* amorphous Hf2Si2O5N2, reaction Si-O + HCl → Si-Cl + H-O of one molecule with one Si-O bond, mean over 3 typical bonds: r2SCAN+rVV10 (remark: this method missed its lab check on reaction energies; a learned potential made the glass; the search is unsure in glasses with a metal; many such bonds gave no path; at some sites the attacked bond doesn't fully break) energy of the product minus that of the free molecule plus the empty glass 2.08 eV
* Si–Si bond cleavage in SiF3-Si(SiH3)(GeH3)2 (SiGe cluster model) by H2O in aqueous solution, 3 additional explicit water molecules, pure water, associative pathway, not the lowest one found: LC-ωPBE-D3(BJ)/SMD//B3LYP-D4 (remark: this method missed its lab check) activation free energy at 25 °C (largest rise from the reactants or any earlier minimum) 93.5 kJ/mol
* amorphous gallium-zinc oxide (1:1 Ga:Zn), Ga atom (bonded to 5 O; 3.49 Å from the defect) at interstitial H (charge -1; as H on metal; nearest metals Zn at 1.6 Å, Zn at 2.2 Å, Zn at 2.4 Å, Zn at 2.8 Å and Ga at 2.8 Å): LAK on r2SCAN geometries (remark: such values missed their lab check; a learned potential made the glass; usually not the lowest form at this charge; includes a lasting rearrangement of the glass) ⁷¹Ga quadrupolar coupling constant C_Q 14.2 MHz
* θ-aluminum(III) oxide, (Mg_Al + Hf_Al) complex, charge -1, spin 1/2, on the Al site with 6 O at a mean 1.93 Å and the Al site with 6 O at a mean 1.93 Å, about C1 symmetry, nucleus: Al with 6 O at 1.82 to 1.94 Å, 3.04 Å from the atom with the most spin: DFT-HSE06 net unpaired spin inside the atomic Voronoi polyhedron 0.011 electrons, l = 0 projected spin population in the atom's PAW sphere 0.007 electrons, net p-electron spin within the atom's projector augmented-wave sphere 0.003 electrons, d-projected spin magnetization within the atom's PAW sphere 0.002 electrons
* initially bare Ta(110), after adsorbing 13.0 Cl per nm², removal of one surface atom as TaCl3(g), 0.92 nm² cell: RPBE//r2SCAN+rVV10 (remark: not checked against measurements; an upper bound) removal energy at the easiest site found, with any ligands taken from the surface -0.89 eV
* bare zinc-blende ZnS(110), etch step HCl(g) → Cl (on 1 Zn) + H (on 1 S), with the surface's Zn-S parted (HCl splitting its H-Cl bond, starting over Zn and S), in-plane cell area of 1.22 nm²: rev-vdW-DF2//r2SCAN+rVV10 (remark: not checked against measurements) ΔE_ads prior to reaction (< 0 when bound) -0.53 eV, E(product) − E(separated reactants) -0.17 eV, energy of the same dissociation relative to the separated reactants, product in its lowest-energy structure found even if bonded otherwise than in the equation -0.45 eV
* Zn interstitial in a-Na2Si2O5, E_F at midgap: DFT-r2SCAN (remark: not checked against measurements; a learned potential made the glass) most stable charge state 2 e
* InMe3 adsorbed on Ge(100)-(2×1), with one SH and one H on each dimer, and every SH on the same side of the row, intact molecule, surface coverage 0.78 nm^-2: ωB97M-V//r2SCAN+rVV10 (remark: not checked against measurements; at best metastable, as a reacted form is lower in r2SCAN+rVV10) E_ads (negative for stable adsorption) -0.78 eV
* monoclinic zirconium(IV) oxide, Tc_Zr, charge -1, spin 1, about C1 symmetry, nucleus: Tc with 6 O at 2.00 to 2.22 Å, part of the defect and with the most spin: DD-PBE0 on HSE06 geometries (remark: not checked against measurements) C_Q(⁹⁹Tc) -55.8 MHz
* HCl-dosed hydroxylated monoclinic HfO2(-111) slab with 2.3 terminal and 2.3 bridging OH nm⁻² and 0.8 HCl nm⁻², recoil ejection of Cl from the surface, outward normal impulse on an outermost chlorine atom bound to 1 surface hafnium atom, 1.31 nm² simulation cell at 0 K: r2SCAN molecular dynamics (remark: not checked against measurements; it probably comes clear as an ion, and the cost of making it neutral is counted; from the kinematics of one elastic head-on hit from behind, so not a sputtering threshold) kinematic minimum of the He ion energy for producing the threshold recoil 16.5 eV, kinematic minimum of the Ne ion energy for producing the threshold recoil 6.52 eV, kinematic minimum of the Ar ion energy for producing the threshold recoil 6.05 eV, kinematic minimum of the Kr ion energy for producing the threshold recoil 7.21 eV, kinematic minimum of the Xe ion energy for producing the threshold recoil 9.00 eV, threshold electron energy for knock-on ejection 89.5 keV
* the reaction SiHI2* → SiI2* + H* on Si/Ti-terminated Ti5Si3(0001): RPBE//rev-vdW-DF2 (remark: not checked against measurements; the program warned about an electronic state) ΔE_rxn (species adsorbed separately) -0.86 eV
* the reaction Zn(C2H5)Cl* → Zn(C2H5)* + Cl* on Co(0001): rev-vdW-DF2 (remark: this method missed its lab check; no saddle, as the path falls straight to the products; a reactant or product has no intact minimum) E_max(proposed path) − E(gas-phase reactant) -1.06 eV
* amorphous Ga2O3, Ga atom (bonded to 5 O; 3.56 Å from the defect) at an O vacancy (charge +2; the missing O was bonded to 3 Ga; nearest metals Ga at 1.7 Å, Ga at 2.1 Å, Ga at 2.8 Å, Ga at 3.1 Å and Ga at 3.6 Å): HSE06 on r2SCAN geometries (remark: such values missed their lab check; a learned potential made the glass; includes a lasting rearrangement of the glass) ⁷¹Ga quadrupolar coupling constant C_Q -22.1 MHz
* the gas-phase protolysis MoBr4 + CH3CH(CH3)OH → Mo(CH3CH(CH3)O)Br3 + HBr: ωB97M-V//ωB97X-D3(BJ) (remark: this method missed its lab check on activation energies; the saddle lies below the separated products) ΔH‡(298 K) relative to separated reactants on the triplet surface -5.2 kJ/mol
* ordered Hf0.5Zr0.5O2 (Pc, monoclinic), Sc_Hf, polar orthorhombic phase, Hf and Zr in alternate (001) planes, charge +1, spin 1, about C1 symmetry, nucleus: Sc with 7 O at 2.08 to 2.25 Å, part of the defect, 2.15 Å from the atom with the most spin: PBEsol on HSE06 geometries (remark: not checked against measurements; a lower, rearranged state exists; the sign means little, as η is near 1) eQV_zz/h at the ⁴⁵Sc nucleus 10.2 MHz
* gas-phase e⁻ + Pt(CO)3(C5H5N) → Pt(CO)3 + [C5H5N]⁺ + 2 e⁻, py: pyridine: r2SCAN-D4//ωB97X-D3(BJ) (remark: not checked against measurements) 0 K thermochemical limit for the reaction 9.25 eV